Task: estimate the HSE06 hybrid DFT result for a 2D sheet of Br2 Cl1 Cr1 (remark: doubtful: it includes the strain energy of another functional's geometry).
Answer: mixing enthalpy ΔH_mix with respect to CrCl3 and CrBr3 in the same 2D structure 3.359 meV per atom